Q: What does PBEsol ΔSCF on r2SCAN+rVV10 geometries give for a surface Cu atom (bonded to 9 Cu, and to O of the adsorbate; 0.1 Å above the adsorbate-free surface's top heavy atom) beside intact adsorbed SiMe3(OMe) on adsorbate-free Cu(111) (coverage = 1.14/nm2) (remark: its lab check passed, but had no case like this)?
A: The Cu 2p3/2 core-level binding energy (CLBE, Fermi-level reference, aligned to one measured peak) is 932.40 eV and the Cu 2p3/2 CLS relative to the substrate component is -0.42 eV.